AgBi2Pt [P-3m1] by r²SCAN+SOC → formation energy -0.07 eV per atom
Hf2Zr5TiC4N4 [C2/m] by hybrid DFT (HSE06) (remark: doubtful: it includes the strain energy of another functional's geometry) → formation energy -1.44 eV per atom
O4S3TeZr4 [I4mm] by rev-vdW-DF2 → formation energy -2.56 eV per atom
RuV2 [Cmcm] by DFT (LDA) (remark: doubtful: it includes the strain energy of another functional's geometry) → formation energy -0.28 eV per atom
Al3CoCu2Hf2Zr [Amm2] by hybrid DFT (HSE06) (remark: doubtful: it includes the strain energy of another functional's geometry) → formation energy -0.43 eV per atom
Cu2InPt3 [Cmmm] by r²SCAN+SOC (remark: doubtful: it includes the strain energy of another functional's geometry) → formation energy -0.31 eV per atom
BaBr4Cd4Sb4Sr3 [Pm] by DFT (r2SCAN) (remark: doubtful: it includes the strain energy of another functional's geometry) → formation energy -1.35 eV per atom
Al4CaMg4N8Sr [P1] by PET-OMAD-S (machine-learned potential) → formation energy -1.17 eV per atom
Au3CuPd2Sn6 [C2/m] by DFT (r2SCAN) → formation energy -0.25 eV per atom
Ti2MoFe [P4/mmm] by DFT (r2SCAN) → formation energy -0.09 eV per atom
Co2Ge2VW [Pmn2_1] by BLYP (remark: doubtful: it includes the strain energy of another functional's geometry) → formation energy 0.04 eV per atom
FeS6Ta2 [C2/m], isolated sheet, 1 ML by r²SCAN+rVV10 → formation energy -0.95 eV per atom